Simulation summary

Task: estimate the HSE12s result for RuOI2 (Immm).
Answer: N(E) within ~0.2 eV of EF 0.390 states/eV per atom and Fermi-surface average of vF 6.068 10⁵ m/s

Q: What does vdW-DF-cx give for LiO8 (F222, No. 22)?
A: The N(E) within ~0.2 eV of EF is 0.284 states/eV per atom.

Q: What does r2SCAN+rVV10 give for AlGa2B2N5 (Imm2, No. 44) (at 2 GPa)?
A: The distance from Al to its farthest first-shell neighbor is 1.873 Å and the volume change is -0.772 %.

Task: estimate the r2SCAN+SOC result for La2P (I41/amd, No. 141).
Answer: E_form -1.10 eV per atom

Q: What does rVV10 give for MgThBr6 (C2/m)?
A: The calculated smallest direct gap is 3.464 eV.

Q: What does GGA-PBEsol give for AuPdCaP2 (I-4m2, No. 119)?
A: The electron-phonon resistivity at 300 K is 33.5 μΩ cm.

Q: What does MACE-MPA-0 (machine-learned potential) give for CuMo2B2 (Immm, No. 71)?
A: The bulk elastic modulus is 300 GPa.

Q: What does r2SCAN-L give for rhombohedral FeLaO3 (-3% uniaxial strain along [0001])?
A: The N(E) within ~0.2 eV of EF is 0.478 states/eV per atom, the spin polarisation of the electronic states near the Fermi level is -47.74 % and the maximum local spin moment is 3.371 μB.
Measurements on unstrained FeLaO3 (orthorhombic perovskite, Pnma) find an ordered moment of 4.4 μB (for Fe, neutron diffraction).

Q: What does r²SCAN give for CaAg2Se4 (I41/a)?
A: The lattice constant a is 7.485 Å, the cell parameter along the c axis is 12.32 Å, the mass density is 5.503 g/cm3, the mean NN distance is 2.580 Å and the average bond length from Ca to its 8 closest atoms is 3.059 Å.

Task: estimate the PET-OMAD-S (machine-learned potential) result for AuRu2Y3 (P4/mmm, No. 123).
Answer: cell volume per atom 20.0 Å3/atom

Q: What does PET-OMat-S (machine-learned potential) give for V2Zr3CN4 (P3m1, No. 156)?
A: The elastic stiffness constant C44 is 80.84 GPa, the Poisson's ratio (Voigt–Reuss–Hill average) is 0.282, the polycrystalline longitudinal sound velocity is 7.789 km/s, the polycrystalline shear wave velocity is 4.291 km/s and the Debye temperature from elastic constants is 640.0 K.

Task: estimate the v2-sregTM result for Rh3RuMo2Si2 (I4mm, No. 107) (-2.4% uniaxial strain along [110], other dimensions held).
Answer: N(E) within ~0.2 eV of EF 0.447 states/eV per atom